First-principles data

## bismuth niobium telluride BiNbTe₄ (Imma, orthorhombic)
MS2 results
remark: doubtful: it includes the strain energy of another functional's geometry
formation energy from the elements: -0.23 eV/atom

## (0001)-oriented intermetallic WSn₂ surface (P6₂22, hexagonal), t_film = 10.0 Å
DFT (PBEsol) results
surface energy σ: 1.15 J/m^2

## MgZnCd4O6 (Cm)
DFT (PBEsol) results
calculated density: 6.015 g/cm^3
average distance from each atom to its closest neighbor: 2.044 angstrom
unit-cell parameter a: 6.076 angstrom
b: 10.53 angstrom
lattice parameter c: 5.482 angstrom
conventional unit cell angle β: 90.07 deg

## (110)-oriented L10 CoPt surface (P4/mmm, tetragonal), t_film = 9.4 Å
DFT (PBE) results
average DOS within approximately ±0.2 eV of the Fermi level: 1.396 states/eV per atom
maximum spin magnetic moment on a single atom: 2.063 Bohr magnetons

## Zn4SeS3 (P-43m)
DFT (PBEsol) results
unit-cell parameter a: 5.428 angstrom
calculated density: 4.535 g/cm^3
average distance from each atom to its closest neighbor: 2.341 angstrom
average bond length from Se to its 4 closest atoms: 2.412 angstrom

## (100)-oriented ZnSiO₃ surface (C2/m, monoclinic), t_film = 5.9 Å
DFT (PBEsol) results
electron affinity: 4.33 eV

## NaFe₄Sb₁₂ skutterudite
DFT (PBEsol) results
average DOS within approximately ±0.4 eV of the Fermi level: 0.711 states/eV per atom
electron spin polarization in an energy window around EF: -56.79 %
maximum spin magnetic moment on a single atom: 0.743 Bohr magnetons
experiment: ordered moment 0.6 μB (filled skutterudite, powder, for Fe, 2 K, neutron diffraction)

## magnesium indium aluminum oxide MgInAlO₄ (R3m, rhombohedral)
rSCAN results
calculated widest gap in the density of states around EF: 3.263 eV
calculated energy separation between the highest filled and lowest empty states: 3.263 eV